Compound, Space group, System, Theory, Result
tetradymite-type Sb2Te2Se, R-3m, -, r2SCAN meta-GGA, computed Kane energy at the minimum direct band gap 0.93 eV
Y4Zn3Al, Pmmm, -, r2SCAN meta-GGA, formation enthalpy -0.40 eV atom⁻¹
rhombohedral CdGaSbTe, "R3m, No. 160", temperature: 300, HSE06 hybrid DFT, "maximum directional lattice thermal conductivity κ_lat at T = 300 K (BTE with HSE06 force constants) 8.57 W/m·K; average isotopically pure lattice thermal conductivity at 300 K (BTE, HSE06) 8.19 W/m·K; 4ph share of the total scattering rate of heat-carrying phonons at 300 K (HSE06 phonon BTE) 18.8 %; HSE06 BTE mean free path Λ50 at 50% thermal conductivity accumulation at 300 K 65.4 nm; HSE06 lattice thermal conductivity in the a direction at 300 K from the phonon BTE 8.57 W/m·K; κL along b at 300 K (BTE, HSE06) 8.57 W/m·K"
FeB-type HfSi, -, -, "r2SCAN, quasi-harmonic to first order", "average linear CTE at 300 K (r2SCAN) 7.5 ×10⁻⁶ K⁻¹; mean linear CTE (300–1000 K, r2SCAN) 8.15 ×10⁻⁶ K⁻¹; thermodynamic Gruneisen parameter γth at T = 300 K from the r2SCAN meta-GGA 1.61; thermal pressure coefficient αK_T at 300 K calculated with r²SCAN 3.49 MPa/K"
hexagonal Y3Ir2In3, "P-62m, No. 189", -, r2SCAN meta-GGA, formation enthalpy -0.74 eV atom⁻¹
alpha-Al2O3, -, -, r2SCAN meta-GGA, highest principal lattice thermal conductivity (LTC) at 300 K from an r2SCAN phonon BTE calculation 38.14 W/m·K
orthorhombic KNiPO4, "Pna21, No. 33", -, r2SCAN+U, maximum local magnetic moment 1.69 Bohr magnetons; magnetization 0.00 T; energy advantage of parallel spin alignment over the best alternative arrangement -6 meV per magnetic atom
SrFeTeO6, C2, -, HSE06 hybrid DFT, computed energy gap 2.05 eV